Simulation summary

With r2SCAN+rVV10, we obtain for monoclinic Zr$_2$MoO$_7$ (#15) a formation energy of -3.0 eV/atom.

With r2SCAN, we obtain for icosahedral boron arsenide (B$_6$As) a formation energy of -0.2 eV/atom.

Calculations on triclinic Lu$_3$CuO$_6$ (#2) with r2SCAN+U yield a formation energy of -3.1 eV/atom.

With r2SCAN, we obtain for Th2HfO6 (P21/c) a formation energy of -4.0 eV/atom.

Calculations on Nb7O8 (Cmmm) with r2SCANh yield a formation energy of -2.4 eV/atom.

With r2SCAN+rVV10, we obtain for BiIn2Se5 (C2/m) (no spin) a formation energy of -0.5 eV/atom.

With r2SCAN, we obtain for tetragonal MnCo$_2$Ir (#119) a formation energy of -0.1 eV/atom.

With r2SCAN+U+rVV10, we obtain for triclinic GaSnF$_7$ (#2) a formation energy of -2.8 eV/atom.